Calculated properties

HISS predicts that Sr2Pd (space group I4/mcm) has a theoretical band gap E_g of 0.0 eV.

PBEsol gives Ti6Co5Cu (001) (space group Immm, no. 71) (t_film = 6.3 Å) a theoretical band gap E_g of 0.0 eV.

r2SCAN predicts that CoCuSn2 (space group P-3m1, no. 164) has a theoretical band gap E_g of 0.0 eV.

PBEsol gives RuPt3Cu2Al2 (space group Fmmm) a theoretical band gap E_g of 0.0 eV.

vdW-DF3-opt1 predicts that 2H-SiGe has a theoretical band gap E_g of 0.5 eV. In experiments on Si0.5Ge0.5 (alloy, amorphous), the optical gap is 1.45 eV (film, hydrogenated a-Si,Ge:H, about 50 at.% Ge, glow discharge, Tauc plot).

LDA gives the (001) surface of Sc4BBi2 (space group I4/mmm) (15.0 Å film) a theoretical band gap E_g of 0.0 eV.

HSE12s gives Ta2Mo3 (0001) (space group R-3m, no. 166) (t_film = 4.6 Å) a theoretical band gap E_g of 0.0 eV.

HSE06 gives SrCa3Ge2 (space group Pmc2_1, no. 26) a theoretical band gap E_g of 0.8 eV.